Calculated properties

We ran r2SCAN+rVV10 on polar orthorhombic (Pca21) Hf0.5Zr0.5O2 with Ti on 6.25% of the cation sites (clamped to the polar phase's (111) plane at -2% biaxial strain, in its own lowest orientation, one quasi-random Hf15Zr15Ti2O64 cell) and found that its effective coordination number of O is 3.4 and its average bond distance of O to its bonded neighbors is 2.113 angstrom.